formula	symmetry	system	method	result
ScAlO3	No. 8	-2% biaxial strain in the (100) plane	SevenNet-l3i5+D3(BJ) (machine-learned potential)	strain energy Es 4.626 meV atom⁻¹; average of the two in-plane principal stresses (tension taken as positive) -3.599 GPa
Pb2SnHfO6	No. 160	-3% uniaxial strain along [11-20]	PBE	strain energy Es 7.924 meV atom⁻¹; uniaxial tensile stress (negative in compression) -5.699 GPa
Mg6SiSnGe	No. 44	+2.4% biaxial strain in the (010) plane	PBE	strain energy Es 7.841 meV atom⁻¹; average of the two in-plane principal stresses (tension taken as positive) 2.311 GPa
wurtzite SiC	-	+0.75% shear strain between [1-100] and [0001]	CHGNet 0.3.0 (machine-learned potential)	strain energy Es 0.081 meV atom⁻¹; shear component of the stress tensor 0.333 GPa